{"compound": "low-density amorphous structure of InGaZnO4 at 5.53 grams per cubic centimetre", "system": "O atom (neighbours Zn at 1.90 Å (which has 4 O), Ga at 1.96 Å (6 O), In at 2.09 Å (6 O)), sample 7, generated by quenching, no defect introduced, smeared by 1 eV, energy axis anchored to the peak position measured for ZnO", "method": "r2SCAN with a full core hole", "remark": "such values missed their lab check; a learned potential made the glass", "energy of the 5th of 5 peaks in the oxygen K-edge X-ray absorption spectrum [eV]": 545.9}
{"compound": "first intermediate in the aqueous cleavage of the Ge-O bond of Ge(OH)F2-OSiH3 (a cluster model of SiGe's oxide) by acid hydrolysis with H3O⁺", "system": "3 further explicit waters, etchant at 1 mol/L, associative path; at this point: adduct", "method": "ωB97M-V/SMD//B3LYP-D4", "Ge-O Wiberg bond order (bond to the leaving group)": 0.74, "IAO-derived charge of the germanium center [e]": 1.86, "IAO atomic charge on the departing O atom [e]": -0.98}
{"compound": "O vacancy in the interface region of SiO2 on relaxed Si0.25Ge0.75(001)", "system": "0.0 Å deep in the a-SiO2 layer measured from interface 1, bonded to 2 Si", "method": "HSE", "remark": "one site in one model", "total spin magnetization in charge state -1 [μB]": 1, "minimum silicon–silicon separation across the vacancy in the -1 charge state [Å]": 3.99, "Hirshfeld spin moment of the Si atom carrying the most spin, charge state -1 [μB]": 0.54}
{"compound": "a-SiO2 surface at a coverage of 4.1 OH/nm²", "system": "band of the rock of CH3 bonded to N (the 3rd highest in wavenumber of 4 such; 2 modes per cell) at the reacting site after the step O-H* + SiMe2(NMe2)2 → O-SiMe(NMe2)2* + CH4, simulation cell of 1.5 nm²", "method": "rev-vdW-DF2", "remark": "not checked against measurements; one small patch, and a learned potential made the glass; the product may have lower forms", "infrared band strength per cell for out-of-plane polarisation [km/mol]": 33}
{"compound": "YAG (Y3Al5O12)", "space_group": "Ia-3d", "system": "vanadium (V, which isn't a vacancy) on Al's site, on the 16a site with 6 O neighbours at a mean 1.92 Å", "method": "DD-RSH-CAM", "nearest-neighbor V-O distance (charge state +2) [Å]": 1.85, "distance of the V atom from the lattice site, charge +2 [Å]": 0.00, "nearest-neighbor V-O distance (charge state +1) [Å]": 1.92, "distance of the V atom from the lattice site, charge +1 [Å]": 0.00, "nearest-neighbor V-O distance (charge state 0) [Å]": 2.00, "distance of the V atom from the lattice site, charge 0 [Å]": 0.00}
{"compound": "C on Si's site near the interface of nitrided SiO2 on the polar faces of 4H-SiC", "system": "1.9 Å into the amorphous SiO2 from interface 2, the C face, (000-1), of 4H-SiC against nitrided SiO2, at a site bonded to 4 O, Fermi level at the VBM of 4H-SiC, against graphite and Si", "method": "r²SCAN", "remark": "one site in one model; not checked against measurements", "E_form(q = +2) [eV]": 6.47, "E_form(q = +1) [eV]": 6.31, "E_form(q = 0) [eV]": 6.46}
{"compound": "reaction Ru(cymene)(chd)* + O* → Ru(cyclo[C(C(CH3)2)CHCHC(CH3)CHCH])(chd)* + OH* on Ru(0001) precovered with 5.0 O per nm²", "system": "1.59 nm² cell, chd: 1,3-cyclohexadiene, cymene: p-cymene", "method": "RPBE//rev-vdW-DF2", "remark": "the clean surface's cell may differ in width", "ETS(covered) − ETS(clean), both relative to the gas phase [eV]": 0.98}
{"compound": "a single W adatom at an A step (with a square microfacet) of Rh(111)", "method": "transition-state theory on RPBE with PBEsol's prefactor", "remark": "the same calculation in r2SCAN+rVV10 missed its lab check on barriers; the adatom is metastable, as it's lower once it enters or rearranges the surface", "step-down hop rate per path at 25 °C [s⁻¹]": 7.3e-10, "step-down hop rate per path at 100 °C [s⁻¹]": 1.6e-05, "step-down hop rate per path at 250 °C [s⁻¹]": 1.4, "step-down hop rate per path at 400 °C [s⁻¹]": 780}